We ran DFT-PBEsol on intermetallic MnFe2Pd2Ni7 in Pmm2 and found that its volume is 11.5 Å³/atom.